First-principles data

Crystal  Theory  Shortest Ir-Ir distance [Å]
Ir (fcc) GB Σ9 (5 5 11)/(1 1 13) (asymmetric tilt about [1-10])  r2SCAN meta-GGA  2.57